| compound | symmetry | theory | result |
|---|---|---|---|
| TiPt2S2Se4 | C2/m, no. 12 | r²SCAN+D3(BJ) | D_calc 7.179 g/cm^3; average nearest-neighbor distance ⟨d_NN⟩ 2.461 angstrom; unit-cell parameter a 13.18 angstrom; b lattice parameter 3.610 angstrom; unit-cell parameter c 8.221 angstrom; lattice parameter β (conventional cell) 104.6 deg |
| Ca2Zn3Al | Cm | PET-OMAD-S (machine-learned potential) | Voigt–Reuss–Hill shear modulus 28.24 GPa; Young's modulus E in the Hill approximation 70.99 GPa; Poisson's ratio ν_H in the Hill approximation 0.257; longitudinal wave velocity of the polycrystalline aggregate 4.597 km/s; S-wave velocity of the polycrystalline material 2.629 km/s; θ_D from the mean sound velocity 317.5 K |